| compound | space group | case | method | remark | surface energy [J/m2] |
|---|---|---|---|---|---|
| ZnSnS2 | P6_3mc, no. 186 | (11-22) face | r2SCAN meta-GGA | - | 0.36 |
| Ge3W2O12 | R-3c, no. 167 | (10-14) face | r2SCAN meta-GGA | - | 0.57 |
| TlCu3In6SiTe13 | P1, no. 1 | (0 1 0) face | r2SCAN meta-GGA | - | 0.32 |
| Ca3Ta2O8 | I4_1/a, no. 88 | (2 1 1) face | r2SCAN meta-GGA | - | 0.84 |
| HgBeTe2 | I-42d, no. 122 | (1 1 0) face | r2SCAN meta-GGA | - | 0.26 |
| HfTi2Nb3 | C2/m | (30-1) surface | DFT (PBEsol) | - | 2.03 |
| BeGeN2 | Pmc21 | (010) surface | r2SCAN+rVV10 | - | 1.46 |
| ordered NiW0.5Mo0.5Se2Cl2 | P-6m2, no. 187 | (10-12) face | r2SCAN+rVV10 | may be polar | 0.96 |
| ordered ZnTe0.5S0.5 | I-42d, no. 122 | (0 0 1) face | r2SCAN meta-GGA | - | 0.53 |
| lithium beryllium silicate | P2_1/c, no. 14 | (0 2 1) face | r2SCAN meta-GGA | - | 0.81 |
| Sr3InAs3 | Pnma, no. 62 | (0 0 1) face | r2SCAN+rVV10 | - | 0.65 |
| TiV2Cu | P4/nmm, no. 129 | (1 1 0) face | r2SCAN meta-GGA | - | 2.13 |
| Bi2PtAuO7 | Imma | (100) surface | r2SCAN meta-GGA | - | 0.65 |
| hexagonal yttrium monoaluminate | - | (11-20) face | r2SCAN meta-GGA | - | 1.09 |
| MnSnN2 | Pna21 | (001) surface | r2SCAN meta-GGA | - | 1.18 |
| CdI | P-3m1 | (0001) surface | r2SCAN+rVV10 | - | 0.10 |
| BaSnS3 | Pnma, no. 62 | (1 1 1) face | r2SCAN meta-GGA | - | 0.44 |
| Na2Mg2Al(PO4)3 | Iba2, no. 45 | (1 1 0) face | r2SCAN meta-GGA | perhaps lowered by a distortion | 1.23 |
| Mg4CuAg3Sb4 | I-4c2, no. 120 | (1 1 1) face | r2SCAN+rVV10 | - | 0.79 |
| Tl2PtSe2 | Pbam, no. 55 | (1 1 0) face | r2SCAN+rVV10 | - | 0.46 |
| TlV3O9 | Cc | (010) surface | r2SCAN+rVV10 | - | 0.80 |
| Fe3Ni | P4/mmm, no. 123 | (2 0 3) face | r2SCAN meta-GGA | - | 2.50 |
| MoTc2Si | P4/mmm, no. 123 | (1 1 0) face | DFT (PBEsol) | - | 2.39 |
| MgZn2As2 | P-3m1, no. 164 | (10-11) face | r2SCAN+rVV10 | - | 0.62 |